First-principles data

monoclinic Tl<sub>2</sub>Sn<sub>3</sub>Te<sub>4</sub> (space group C2/m)
functional: HSE06
computed band gap: 0.13 eV

cubic K<sub>2</sub>ScPuO<sub>6</sub> (space group Fm-3m)
functional: r²SCAN
magnetic moment: 0.00 μB/atom

double perovskite Cs<sub>2</sub>LiLuCl<sub>6</sub>
functional: GW (G0W0 from r2SCAN)
computed least direct gap: 8.53 eV
quasiparticle weight at valence top: 0.80
quasiparticle weight at conduction bottom: 0.84
computed band gap with spin-orbit coupling: 8.45 eV
computed least direct gap with spin-orbit coupling: 8.45 eV

tetragonal MgZrMo (space group P4/nmm)
functional: r²SCAN
resistivity times mean free path along worst axis: 37.8 ×10⁻¹⁶ Ω m²